First-principles data

Formula & Space group & System & measured & Method & Result \\
\hline
NaSiSe2 & P2/c & - & - & DFT-r2SCAN & volume per atom 25.7 Å³ per atom \\
CuHgAlTe3 & C222 & interstitial H & - & the study of a defect (r2SCAN+rVV10, against HSE06's band edges) & E$_{form}$ (mid-gap Fermi level, growth conditions favoring the defect) 1.55 eV \\
AsGaSi$_{2}$ & R3m & - & - & r2SCAN+rVV10 & net magnetic moment μ 0.00 μ_B/atom \\
CrB-type BW & - & - & BW (tetragonal, I41/amd): formation enthalpy = -66.1 kJ/mol (298 K) & DFT-PBEsol & formation energy -0.41 eV/atom \\